Computed values

hydroxylated (001)-oriented monoclinic ZrO2 with 7.5 bridging OH nm⁻², plus 0.9 adsorbed HF nm⁻² (in-plane supercell area: 1.07 nm2) was studied in r2SCAN+rVV10 (remark: from a provisional projection), where its mean F-Zr ICOHP for added F bonded to 1 Zr equals -5.35 eV and its ICOBI-derived mean bond order of F–Zr bonds formed by added F having 1 Zr in the first coordination shell equals 0.64.